Calculated properties

compound	symmetry	functional	net moment [μB/atom]
Sc5WRu6	#65	DFT-r2SCAN	0.00